r2SCAN+rVV10//rev-vdW-DF2 gives N2/RuAl(100) (Al-terminated) (remark: the same calculation in rev-vdW-DF2 missed its lab check on binding energies) a harmonic free energy of adsorption at 10 Pa (200 °C) of 0.54 eV, a harmonic free energy of adsorption at 10 Pa (300 °C) of 0.79 eV and a harmonic free energy of adsorption at 10 Pa (400 °C) of 1.05 eV.

optB88-vdW//rev-vdW-DF2 gives (CH3)2NNH2 adsorbed on the Rh(111) surface (remark: the same calculation in rev-vdW-DF2 missed its lab check on binding energies) a harmonic free energy of adsorption at 10 Pa (200 °C) of -0.34 eV, a harmonic free energy of adsorption at 10 Pa (300 °C) of -0.07 eV and a harmonic free energy of adsorption at 10 Pa (400 °C) of 0.20 eV.

RPBE//rev-vdW-DF2 gives HfI3 adsorbed on the Si-terminated HfSi(210) surface (b < c < a) (remark: the same calculation in rev-vdW-DF2 missed its lab check on binding energies) a harmonic free energy of adsorption at 10 Pa (200 °C) of -1.36 eV, a harmonic free energy of adsorption at 10 Pa (300 °C) of -1.08 eV and a harmonic free energy of adsorption at 10 Pa (400 °C) of -0.79 eV.

RPBE//rev-vdW-DF2 gives BH2OH adsorbed on the Mo(111) surface (remark: the same calculation in rev-vdW-DF2 missed its lab check on binding energies) a harmonic free energy of adsorption at 10 Pa (200 °C) of 0.07 eV, a harmonic free energy of adsorption at 10 Pa (300 °C) of 0.33 eV and a harmonic free energy of adsorption at 10 Pa (400 °C) of 0.59 eV.